{"formula": "Ba3MnTa4O15", "sg": "P4/mbm", "xc": "r2SCAN+U", "hole mass (along c) [m_e]": 3.8}
{"formula": "SrRuO₄", "sg": "I4₁/a", "xc": "r²SCAN", "hole mass (in the ab plane) [m_e]": 16, "hole mass (along c) [m_e]": 4.8}
{"formula": "TlSc₅S₈", "sg": "C2/m", "xc": "r²SCAN", "hole mass (along b) [m_e]": 0.45, "hole mass (normal to the bc plane) [m_e]": 0.69, "hole mass (along c) [m_e]": 2.3}
{"formula": "BaP₂TeS₈", "sg": "R3̄", "xc": "r²SCAN", "hole mass (in the ab plane) [m_e]": 1.9, "hole mass (along c) [m_e]": 2.1}